bare monoclinic-phase ZrO2 (-111) substrate, surface O atom (bonded to 2 Zr, and to Mo of the adsorbate; 0.2 Å above the adsorbate-free surface's top heavy atom) beside intact adsorbed MoO2Cl2, coverage = 0.75/nm2 | r2SCAN+rVV10 (remark: at best metastable, as a reacted form is lower) | smallest bond length d(O–Zr) 2.23 Å | d_max(O–Zr) 2.42 Å | O(surface)-Mo(adsorbate) bond distance 1.86 Å